Calculated properties

the reactant complex of the gas-phase protolysis Ti(CH3)Cl3 + (CH3)3CNH2 → Ti((CH3)3CNH)Cl3 + CH4 (singlet) was studied in ωB97X-D3(BJ), where its entropy at 298 K and 1 bar relative to the separated reactants equals -174.1 J/(mol K) and its total Hirshfeld charge on the first reactant's atoms equals -0.24 e.

Within ωB97X-D3(BJ), an intermediate of the gas-phase silylation Ir(acac)(CO)2 + Si2Cl6 → Ir(SiCl3)(CO)2 + SiCl3OC(CH3)(CHC(CH3)(O)) (singlet, whose only reacting bonds are the old Ir-O and the new Ir-Si, off the path; acac: acetylacetonate) is found to have an entropy at 298 K and 1 bar relative to the separated reactants of -188.1 J/(mol K), a Ir-Si distance (additional bond between the two reactants) of 2.33 Å, a Ir-Si Mayer bond order (additional bond between the two reactants) of 0.90 and a total Hirshfeld charge on the first reactant's atoms of 0.27 e.

the initial complex formed between CoCl₂ and CH₃OH in the gas phase before protolytic cleavage to Co(CH₃O)Cl and HCl (quartet state) was studied in ωB97X-D3(BJ), where its entropy at 298 K and 1 bar relative to the separated reactants equals -120.8 J/(mol K), its total Hirshfeld charge on the first reactant's atoms equals -0.23 e and its net spin population on the first reactant's atoms equals 2.94.

the initial complex formed between WBr₅ and CH₃SH in the gas phase before protolytic cleavage to W(CH₃S)Br₄ and HBr (spin-1/2 state) was studied in ωB97X-D3(BJ), where its entropy at 298 K and 1 bar relative to the separated reactants equals -171.0 J/(mol K), its total Hirshfeld charge on the first reactant's atoms equals -0.26 e and its net spin population on the first reactant's atoms equals 1.00.

the reactant complex of the gas-phase protolysis MoO2(NH2)Br + NH3 → MoO2(NH2)2 + HBr (singlet) was studied in ωB97X-D3(BJ), where its entropy at 298 K and 1 bar relative to the separated reactants equals -145.3 J/(mol K) and its total Hirshfeld charge on the first reactant's atoms equals -0.23 e.

the reactant complex of the gas-phase abstraction Sc(Me-amd)Cp2 + H → Sc(CH3NC(CH2)NCH3)Cp2 + H2 (doublet; Me-amd: N,N'-dimethylacetamidinate) was studied in ωB97X-D3(BJ), where its entropy at 298 K and 1 bar relative to the separated reactants equals -61.6 J/(mol K), its total Hirshfeld charge on the first reactant's atoms equals -0.01 e and its net spin population on the first reactant's atoms equals 0.01.

the reactant complex of the gas-phase ligand exchange Pt(CH3)2(cod) + Al(CH3)2Cl → Pt(CH3)(cod)Cl + Al(CH3)3 (singlet; cod: 1,5-cyclooctadiene) was studied in ωB97X-D3(BJ), where its entropy at 298 K and 1 bar relative to the separated reactants equals -198.9 J/(mol K), its Pt-Al distance (additional bond between the two reactants) equals 2.67 Å, its Pt-Al Mayer bond order (additional bond between the two reactants) equals 0.31 and its total Hirshfeld charge on the first reactant's atoms equals 0.34 e.

Within ωB97X-D3(BJ), the product complex of the gas-phase protolysis Rh(EtCp)(chd) + N2H4 → Rh(NH2NH)(chd) + EtCpH (singlet; EtCpH: 1-ethylcyclopentadiene, chd: 1,3-cyclohexadiene) is found to have an entropy at 298 K and 1 bar relative to the separated reactants of -180.4 J/(mol K) and a total Hirshfeld charge on the first reactant's atoms of 0.04 e.

Within ωB97X-D3(BJ), the product complex for the gas-phase silylation reaction SnCl₂ + SiHCl₃ → Sn(SiCl₃)Cl + HCl (singlet spin state) is found to have an entropy at 298 K and 1 bar relative to the separated reactants of -139.1 J/(mol K) and a total Hirshfeld charge on the first reactant's atoms of 0.04 e.

Within ωB97X-D3(BJ), the reactant complex of the gas-phase abstraction Ga(C2H5)3 + Br → Ga(C2H4)(C2H5)2 + HBr (doublet) is found to have an entropy at 298 K and 1 bar relative to the separated reactants of -104.6 J/(mol K), a Ga-Br distance (additional bond between the two reactants) of 2.34 Å, a Ga-Br Mayer bond order (additional bond between the two reactants) of 0.95, a total Hirshfeld charge on the first reactant's atoms of 0.28 e and a net spin population on the first reactant's atoms of 0.97.

Within ωB97X-D3(BJ), the initial complex formed between NbCl₂F₃ and HCl in the gas phase before protolytic cleavage to NbCl₃F₂ and HF (singlet spin state) is found to have an entropy at 298 K and 1 bar relative to the separated reactants of -124.1 J/(mol K) and a total Hirshfeld charge on the first reactant's atoms of -0.18 e.

an intermediate of the gas-phase reaction Hf(N(CH3)2)3Cp + Si(NH2)4 → Hf(N(CH3)2)2(NH2)Cp + Si(NH2)3(N(CH3)2) (singlet, with both the old and the new bonds; second reactant: a molecular model of an amino group; surface modeled: silicon nitride) was studied in ωB97X-D3(BJ), where its entropy at 298 K and 1 bar relative to the separated reactants equals -254.5 J/(mol K), its Hf-N distance (additional bond between the two reactants) equals 2.40 Å, its Hf-N Mayer bond order (additional bond between the two reactants) equals 0.44 and its total Hirshfeld charge on the first reactant's atoms equals -0.06 e.

the reactant complex of the gas-phase reaction HfCpCl3 + Si(OH)3(Si(OH)3) → Hf(Si(OH)3)Cl3 + Si(OH)3(cyclo[CHCHCHCHCH]) (singlet; second reactant: a molecular model of an oxygen vacancy, which is an Si-Si bond; surface modeled: silica) was studied in ωB97X-D3(BJ), where its entropy at 298 K and 1 bar relative to the separated reactants equals -231.8 J/(mol K), its Hf-O distance (shorter additional bond between the two reactants) equals 2.32 Å, its Hf-O Mayer bond order (shorter additional bond between the two reactants) equals 0.40, its Hf-O distance (longer additional bond between the two reactants) equals 2.34 Å, its Hf-O Mayer bond order (longer additional bond between the two reactants) equals 0.33 and its total Hirshfeld charge on the first reactant's atoms equals -0.20 e.

Within ωB97X-D3(BJ), the complex of TaH₄I with SiH₃I formed when TaH₃I₂ and SiH₄ exchange ligands in the gas phase (singlet spin state) is found to have an entropy at 298 K and 1 bar relative to the separated reactants of -162.7 J/(mol K), a Ta-Si distance (additional bond between the two reactants) of 2.67 Å, a Ta-Si Mayer bond order (additional bond between the two reactants) of 0.42, a Ta-H distance (additional bond between the two reactants) of 1.99 Å, a Ta-H Mayer bond order (additional bond between the two reactants) of 0.26 and a total Hirshfeld charge on the first reactant's atoms of -0.07 e.

Within ωB97X-D3(BJ), the reactant complex of the gas-phase oxidative addition Ru(acac)2(CO) + CH3CH2I → Ru(C2H5)(acac)2I(CO) (singlet; acac: acetylacetonate) is found to have an entropy at 298 K and 1 bar relative to the separated reactants of -172.4 J/(mol K) and a total Hirshfeld charge on the first reactant's atoms of -0.22 e.

Within ωB97X-D3(BJ), an intermediate of the gas-phase ligand exchange Pt(CH3)2(cod) + GeH4 → PtH(CH3)(cod) + GeH3CH3 (singlet, whose only reacting bonds are the old Pt-C and the new Pt-H; cod: 1,5-cyclooctadiene) is found to have an entropy at 298 K and 1 bar relative to the separated reactants of -161.9 J/(mol K), a Pt-Ge distance (additional bond between the two reactants) of 2.47 Å, a Pt-Ge Mayer bond order (additional bond between the two reactants) of 0.74 and a total Hirshfeld charge on the first reactant's atoms of 0.20 e.

the product complex (PC) for Rh(CH₂CHCH₂)₃ + CH₃SH → Rh(CH₂CHCH₂)₂(CH₃S) + CH₃CHCH₂ (protolysis, gas phase) (singlet spin state) was studied in ωB97X-D3(BJ), where its entropy at 298 K and 1 bar relative to the separated reactants equals -176.5 J/(mol K) and its total Hirshfeld charge on the first reactant's atoms equals 0.23 e.

the product complex of the gas-phase ligand exchange Ru(acac)2(CO)2 + SiH2I2 → Ru(acac)I(CO)2 + SiH2IOC(CH3)(CHC(CH3)(O)) (singlet; acac: acetylacetonate) was studied in ωB97X-D3(BJ), where its entropy at 298 K and 1 bar relative to the separated reactants equals -190.0 J/(mol K), its Ru-I distance (additional bond between the two reactants) equals 2.75 Å, its Ru-I Mayer bond order (additional bond between the two reactants) equals 0.56 and its total Hirshfeld charge on the first reactant's atoms equals 0.19 e.

Within ωB97X-D3(BJ), the reactant complex of the gas-phase ligand exchange WH2Cp2 + AlI3 → WHCp2I + AlHI2 (singlet spin state) is found to have an entropy at 298 K and 1 bar relative to the separated reactants of -184.9 J/(mol K), a W-Al distance (additional bond between the two reactants) of 2.72 Å, a W-Al Mayer bond order (additional bond between the two reactants) of 0.60, a H-Al distance (additional bond between the two reactants) of 2.04 Å, a H-Al Mayer bond order (additional bond between the two reactants) of 0.17 and a total Hirshfeld charge on the first reactant's atoms of 0.52 e.

the initial complex formed between Ga(CH₃)F₂ and HF in the gas phase before protolytic cleavage to GaF₃ and CH₄ (singlet spin state) was studied in ωB97X-D3(BJ), where its entropy at 298 K and 1 bar relative to the separated reactants equals -122.7 J/(mol K) and its total Hirshfeld charge on the first reactant's atoms equals -0.07 e.

the initial complex formed between MoOCl₃ and H₂O₂ in the gas phase before protolytic cleavage to MoO(OOH)Cl₂ and HCl (spin-1/2 state) was studied in ωB97X-D3(BJ), where its entropy at 298 K and 1 bar relative to the separated reactants equals -175.2 J/(mol K), its total Hirshfeld charge on the first reactant's atoms equals -0.14 e and its net spin population on the first reactant's atoms equals 0.99.

the product complex of the gas-phase ligand exchange Cu(P(CH3)3)(acac) + SiH2Cl2 → Cu(P(CH3)3)Cl + SiH2ClOC(CH3)(CHC(CH3)(O)) (singlet; acac: acetylacetonate) was studied in ωB97X-D3(BJ), where its entropy at 298 K and 1 bar relative to the separated reactants equals -186.9 J/(mol K) and its total Hirshfeld charge on the first reactant's atoms equals 0.53 e.

the product complex (PC) for Hf(CH₃O)₃I + HI → Hf(CH₃O)₂I₂ + CH₃OH (protolysis, gas phase) (singlet spin state) was studied in ωB97X-D3(BJ), where its entropy at 298 K and 1 bar relative to the separated reactants equals -147.2 J/(mol K) and its total Hirshfeld charge on the first reactant's atoms equals 0.06 e.